Computed values

Formula; Case; Functional; Remark; Electronic reaction energy [eV]; Reaction free energy with each gas at 1 bar (200 °C) [eV]; Reaction free energy with each gas at 1 bar (300 °C) [eV]; Reaction free energy with each gas at 1 bar (400 °C) [eV]
reaction MoH2(EtCp)2(g) + 4 chd(g) → Mo(s) + 4 C6H6(g) + 7 C2H4(g); chd: 1,3-cyclohexadiene; RPBE//rev-vdW-DF2; this method missed its lab check, putting depositions too far uphill; -0.21; -5.11; -6.06; -7.00